DFT results

[r²SCAN ΔSCF on r²SCAN+rVV10 geometries] bare CoSi2(111), ending in a Si-Co-Si trilayer, Sn atom (in Cl2Sn; bonded to 2 Cl, and to Co of the surface) of reacted SnCl4 (split into Cl2Sn (on Co and Si) and 2 × Cl (on Co and Si)), coverage 0.91 per nm² (remark: its lab check passed, but had no case like this; its calibration, in a metal, may not carry over; other products may be lower): core-level Sn 3d5/2 binding energy (from the Fermi level, calibrated to one measured line) = 485.90 eV